DFT results

| Formula | Case | Functional | Remark | Result |
|---|---|---|---|---|
| a free-standing (100) film of 8 cation layers cut from anatase (I41/amd) TiO2 | 2×1 cell, with 2 × (3 O replaced by 2 N) on each face per 72 Å² cell | r2SCAN+rVV10 | not checked against measurements | effective coordination number (ECoN) of cation layer 1, counted from the surface (average of the two surfaces) 3.8; effective coordination number (ECoN) of cation layer 2, counted from the surface (average of the two surfaces) 5.2; effective coordination number (ECoN) of cation layer 3, counted from the surface (average of the two surfaces) 5.9; effective coordination number (ECoN) of cation layer 4, counted from the surface (average of the two surfaces) 5.9 |
| free-standing wurtzite (P6_3mc) AlN(0001) slab with 6 cation layers | 2×2 cell, with 1 × (Cl⁻ added on the positive face and H⁺ added on the negative face) per 33 Å² cell, faces named by its polarization as cut | r2SCAN+rVV10 | not checked against measurements; the film left that phase as it relaxed, and what it became depends on the search | effective coordination number (ECoN) of cation layer 1 from the positive polar face 3.5; effective coordination number (ECoN) of cation layer 2 from the positive polar face 3.9; effective coordination number (ECoN) of cation layer 3 from the positive polar face 3.9; effective coordination number (ECoN) of cation layer 4 from the positive polar face 4.0; effective coordination number (ECoN) of cation layer 5 from the positive polar face 3.9; effective coordination number (ECoN) of cation layer 6 from the positive polar face 3.7 |